Compound  Space group  Case  Functional  Remark  Result
SrLaCrO₄  I4mm, No. 107  -  r2SCAN+U and HSE06  signs depend on the cell's orientation  piezoelectric modulus d15 4.7 pC/N; piezoelectric modulus d31 1.1 pC/N; piezoelectric modulus d33 -2.5 pC/N
MgCoCr₄O₈  F4̄3m, No. 216  -  r2SCAN+U and HSE06  -  longitudinal e_max 0.15 C/m²; largest longitudinal piezoelectric charge coefficient 0.8 pC/N; maximum piezoelectric strain constant in shear 1.4 pC/N; absolute value of the hydrostatic piezoelectric charge coefficient 0.0 pC/N; maximum longitudinal piezoelectric voltage coefficient 9.9 mV m/N; square of the maximum thickness-mode electromechanical coupling factor 0.1 %
Mg₇Mn₅O₁₂  P3m1, No. 156  -  r2SCAN+U and HSE06  -  highest LO frequency of the IR-active modes 691 cm^-1
Rb₂LiNiCl₆  P3̄m1, No. 164  -  r2SCAN+U+rVV10  -  F_vib(50 K) 27 meV atom⁻¹; F_vib(100 K) 21 meV atom⁻¹; F_vib(200 K) -2 meV atom⁻¹; F_vib(298 K) -37 meV atom⁻¹; F_vib(600 K) -186 meV atom⁻¹; F_vib(1000 K) -444 meV atom⁻¹
Ag2CdGeTe4  I-4  -  r2SCAN+rVV10 and r2SCAN  -  mean optical dielectric constant 11.70
PbBiFeTiO₆  Imm2, No. 44  -  r2SCAN+U  has imaginary modes  most negative phonon frequency -65 cm^-1; upper limit of the phonon spectrum 829 cm^-1; zone-center wavenumber νLO of the highest longitudinal mode 829 cm^-1
zinc pyrosulfate  P1̄, No. 2  free carriers (electrons)  HSE06 + SOC  -  Seebeck coefficient at room temperature and a carrier concentration of 1e+18 cm⁻³ -415 μV/K; Seebeck coefficient at room temperature and a carrier concentration of 1e+19 cm⁻³ -224 μV/K; Seebeck coefficient at room temperature and a carrier concentration of 1e+20 cm⁻³ -74 μV/K
SrSiTeO₆  P312, No. 149  300 K  r2SCAN meta-GGA  -  frequency ω at which the normalized cumulative κL of 100 nm grains reaches 50% 98 cm^-1; frequency ω at which the normalized cumulative κL of 100 nm grains reaches 90% 261 cm^-1
SrSnTa₂O₇  I4̄m2, No. 119  holes in the valence band  r2SCAN + SOC  The undoped crystal's own electrons and holes change the coefficient by 10 μV/K or more up to 10¹⁸ per cm³ at 600 K and up to 10¹⁹ at 900 K, and the second set's often at heavier doping and lower temperature too. Those values, of which some even have their sign reversed, hang on the gap, and on giving electrons and holes the same relaxation time. r2SCAN usually makes a gap too narrow. HSE06 gives these bands a gap of 1.33 eV  Seebeck coefficient at 600 K and a carrier concentration of 1e+18 cm⁻³ 578 μV/K; Seebeck coefficient at 600 K and a carrier concentration of 1e+19 cm⁻³ 407 μV/K; Seebeck coefficient at 600 K and a carrier concentration of 1e+20 cm⁻³ 209 μV/K; Seebeck coefficient at 600 K and a carrier concentration of 1e+21 cm⁻³ 44 μV/K
Ag2InGaSe4  I-4  holes  HSE06 + SOC  -  (PF/τ)_max (300 K, abs(S) ≥ 100 μV/K) 6.7 ×10¹⁰ W/(m K² s)
CaY₂O₄  Pnma, No. 62  -  r2SCAN meta-GGA  -  rms vibrational amplitude of Ca in the a direction at 298 K 0.091 Å; rms vibrational amplitude of Ca in the b direction at 298 K 0.098 Å; root mean square atomic displacement (Ca, ∥ c, 298 K) 0.089 Å; rms vibrational amplitude of Y in the a direction at 298 K 0.071 Å; rms vibrational amplitude of Y in the b direction at 298 K 0.059 Å; root mean square atomic displacement (Y, ∥ c, 298 K) 0.068 Å
FeAl₂TeO₈  Cmmm, No. 65  -  r2SCAN+U  -  average frequency weighted by the Fe partial VDOS 366 cm^-1; average frequency weighted by the Al partial VDOS 402 cm^-1; average frequency weighted by the Te partial VDOS 268 cm^-1; average frequency weighted by the O partial VDOS 520 cm^-1